monoclinic BiSbTe3(1 0 -2) slab (space group P21/m, #11), outermost layer Te, subsurface BiTe, Sb and Te, from the bulk band edges by DFT-HSE06 → electron affinity (EA) 4.49 eV
tetragonal Al2BeN4Si(1 0 2) slab (space group I-42m, #121), outermost layer Al2BeN4Si, subsurface Al2BeN4Si, from the bulk band edges by DFT-r2SCAN → electron affinity (EA) 2.59 eV
Zn2Ge2AsP3 (space group C2), (11-1) surface, ending in ZnGeAsP over ZnGeP2, from the bulk band edges by DFT-HSE06 → electron affinity (EA) 3.67 eV
SrSnS2 (space group P21/c), (001) surface, ending in S over Sn, from the bulk band edges by r²SCAN+rVV10 → electron affinity (EA) 2.75 eV
orthorhombic Ba3Sb4(1 3 0) slab (space group Fdd2, #43), outermost layer 0.5 Ba (out of 3 Ba), subsurface a half-occupied layer of Sb, a half-occupied layer of Sb and Sb, from the bulk band edges by DFT-HSE06 → electron affinity (EA) 3.01 eV
antiferroelectric lead zirconate(0 0 1) slab, outermost layer Pb2O2, subsurface 2 O, from the bulk band edges by DFT-HSE06 → electron affinity (EA) 1.31 eV
triclinic magnesium pyrovanadate(0 1 0) slab, outermost layer O, subsurface O, O and Mg2V, from the bulk band edges by DFT-r2SCAN → electron affinity (EA) 4.84 eV
tetragonal Cd2SeTe(1 1 2) slab (space group P-4m2, #115), outermost layer Cd, subsurface CdTeSe, from the bulk band edges by r²SCAN+rVV10 → electron affinity (EA) 4.74 eV
monoclinic Cu3O16P4Sn(0 1 0) slab (space group Pm, #6), outermost layer 2 O, subsurface Cu2P2O4, from the bulk band edges by DFT-r2SCAN → electron affinity (EA) 7.90 eV
monoclinic zinc tungstate(1 1 -1) slab (space group P21/c, #14), outermost layer 2 O, subsurface O, from the bulk band edges by DFT-HSE06 → electron affinity (EA) 5.66 eV
tetragonal Cd2MgSe4Zn(0 0 1) slab (space group I-4, #82), outermost layer Mg (out of MgCd), subsurface 2 Se, from the bulk band edges by DFT-HSE06 → electron affinity (EA) 5.35 eV
triclinic bismuth niobate(0 1 1) slab (space group P-1, #2), outermost layer O, subsurface O and O, from the bulk band edges by DFT-r2SCAN → electron affinity (EA) 4.51 eV